Mg23SnW7MoO48 (space group P1, No. 1) by r2SCANh -> net magnetic moment 0.00 μB per atom
Cs6MgGe8 (space group Pa-3, No. 205) by DFT-r2SCAN -> formation energy -0.31 eV per atom
Ni5Pt3 (space group R-3m, No. 166) by DFT-r2SCAN -> net magnetic moment 0.62 μB per atom
CuAlTe2 (space group I-42d, No. 122) by DFT-HSE06 -> calculated band gap 2.22 eV [experiment: band gap 2.06 eV (approximate)]
Gd5Rh11 (space group F-43m, No. 216) by DFT-r2SCAN -> formation energy -0.69 eV per atom
LiNi2AlO6 (space group C2/m) by r2SCAN+U+rVV10 -> density 4.27 g/cm³, energy above competing phases 82 meV/atom
Sc6Ge3N8 (space group P-3m1), no spin by DFT-r2SCAN -> density 4.27 g/cm³, cohesive energy 5.75 eV/atom
(111)-oriented Na8Al6HSi6O26Br surface (space group P1, No. 1) by DFT-r2SCAN -> surface energy 1.17 J/m²
CsScHf3Te2S6 (space group P-3m1, No. 164) by DFT-HSE06 -> calculated least direct gap 1.19 eV
K2PbHgTe4 (space group I-42m, No. 121) by DFT-HSE06 (remark: without spin-orbit coupling) -> calculated band gap 0.10 eV
SnNb2O4 (space group Pmma, No. 51) by DFT-r2SCAN -> density 6.21 g/cm³, energy above competing phases 219 meV/atom, cohesive energy 6.10 eV/atom, states at Fermi level 0.17 per eV per atom
GdIn10GaGe6Te36 (space group P1, No. 1) by r2SCAN+rVV10 -> bulk modulus 15 GPa